Simulation summary

CeSn in P63/mmc / hybrid DFT (HSE06) / energy of formation -0.37 eV/atom
SmAgAuGa2 in P4/nmm / SevenNet-0 (machine-learned potential) / energy of formation -0.48 eV/atom
LaCuNb2O7Cl in P4/mmm / DFT (PBEsol) / energy of formation -2.52 eV/atom
LiLa2RuO6 in C2/m / DFT (PBEsol) / energy of formation -2.55 eV/atom
La3FeAl2O9 in Cmmm / DFT (PBEsol) (remark: doubtful) / energy of formation -3.08 eV/atom
Co6Al in R-3 / PET-OMat-S (machine-learned potential) / energy of formation -0.01 eV/atom
Li2SrNb2O7 in I4/mmm / SCAN / energy of formation -2.88 eV/atom
Ti8Co3Cu5 in P4mm / DFT-LDA (remark: doubtful: it includes the strain energy of another functional's geometry) / energy of formation -0.13 eV/atom
FeSnPb2O6 in R-3, R-3 order with 100% unlike pairs / rVV10 (remark: doubtful) / energy of formation -1.42 eV/atom
Cu3IrGa8 in Pm-3m / hybrid DFT (HSE06) / energy of formation -0.18 eV/atom
VWAs2 in Pmc21 / DFT (PBEsol) / energy of formation -0.31 eV/atom
ErPS4 in I41/amd / MACE-MPA-0 (machine-learned potential) / energy of formation -0.94 eV/atom
Ti3Ni2Cu in P-3m1 / DFT (PBEsol) / energy of formation -0.27 eV/atom
B2PSb in I-42d / PET-MAD-S 1.6 (machine-learned potential) / energy of formation -0.02 eV/atom
SrCaWO5 in P1 / DFT (r2SCAN) / energy of formation -2.91 eV/atom
In2B2PAs3 in Cm / DFT (r2SCAN) / energy of formation 0.09 eV/atom